DFT results

formula	system	functional	charge on the Ta atom from Hirshfeld population analysis (HPA) [e]	minimum Hirshfeld charge on a single Cl atom [e]	maximum Cl partial atomic charge (Hirshfeld) [e]	net Hirshfeld charge on the coordinated hfac [e]
gaseous TaCl4(hfac)	name: tetrachloro(hexafluoroacetylacetonato)tantalum	ωB97X-D3(BJ)	0.62	-0.17	-0.10	-0.08